Computed values

- TiNb12Al3 [Pmmm], neutral Nb vacancy (site 2 of 5), 32-atom cell: hybrid DFT (HSE06) near-Fermi-level density of states (DOS, window half-width ≈ 0.4 eV) 0.790 states/eV per atom
- Hf3Co2Si4 [C2/m], neutral Co antisite on the Si site (3-fold site), 27-atom cell: DFT (PBEsol) near-Fermi-level density of states (DOS, window half-width ≈ 0.4 eV) 0.589 states/eV per atom
- CaMo6S8 [R-3], Te substituting for S (next to 1 Ca and 3 Mo), 1 in 16: DFT (r2SCAN) (remark: doubtful: the average over energy may be far from the value at the Fermi level itself, and can even change the other way) near-Fermi-level density of states (DOS, window half-width ≈ 0.4 eV) 0.449 states/eV per atom
- Ta4Nb3VC8 [P2/m]: DFT-LDA near-Fermi-level density of states (DOS, window half-width ≈ 0.4 eV) 0.374 states/eV per atom